{"compound": "bare (110) face of RuAl", "system": "surface Al atom (bonded to 6 Ru and 4 Al, and to W of the adsorbate; 0.1 Å below the adsorbate-free surface's top heavy atom; one of 2 alike) beside reacted WCl5 (split into Cl3W (on Al and Ru) and 2 × Cl (on Al and Ru)), coverage = 1.00/nm2", "method": "RPBE ΔSCF on r2SCAN+rVV10 geometries", "remark": "its lab check passed, but had no case like this; its calibration, in a metal, may not carry over; other products may be lower", "binding energy of the Al 2p3/2 photoemission line (zero at the Fermi level, calibrated using one measured line) [eV]": 72.00}
{"compound": "antiferrodistortive SrTiO3", "system": "Cu dopant on a Ti site, charge -2, spin 1/2, about C1 symmetry, nucleus: O with 1 Ti at 1.86 Å, 1 Cu at 1.98 Å and 4 Sr at 2.69 to 2.78 Å, 1.98 Å from the atom with the most spin, mean of 2 alike", "method": "HSE", "remark": "some of the distortion may be the host's own", "¹⁷O isotropic hyperfine coupling constant [MHz]": -50.3, "axial component of the ¹⁷O hyperfine tensor, (A∥ − A_iso)/2 [MHz]": -9.92, "¹⁷O quadrupolar coupling constant CQ [MHz]": -2.22, "asymmetry parameter η": 0.07, "site spin magnetisation (Voronoi-cell integration) [electrons]": 0.056, "site-projected net spin of s character (PAW sphere) [electrons]": 0.006}
{"compound": "Si0.5Ge0.5(100)-(2×1) with one F per dimer atom", "system": "etch step F2(g) → F (on a further Si) + F (on its neighbour Si and a further Ge), with the surface's Si-Ge parted (the first reaction of F2 near the Si-Ge dimer bond of (*Ge)(*GeF)(*Si)SiF), 1.22 nm² cell, Si site starting with bonds of 1.59 Å to F, 2.36 Å to another Si, and 2.39 and 2.47 Å to Ge", "method": "rev-vdW-DF2//r2SCAN+rVV10", "remark": "r2SCAN+rVV10 missed its lab check on barriers; another bond may react more easily; one random arrangement of the alloy", "activation barrier relative to the adsorbed state [eV]": 0.02, "TS energy relative to separated reactants [eV]": -0.12, "reverse barrier [eV]": 5.29, "overall energy barrier (largest energy rise from any state to any later state) [eV]": 0.02}
{"compound": "AlMe2(OiPr) adsorbed on bare cubic TaN(100), distorted", "system": "molecular adsorbate, areal density 0.65 nm⁻²", "method": "vdW-DF2", "remark": "the same calculation in r2SCAN+rVV10 missed its lab check; the thin slab distorts; counts from the monomer, though the vapour can be largely dimers; the surface is metastable, as it has a lower form", "energy of adsorption, negative when adsorption is favorable [eV]": -2.51}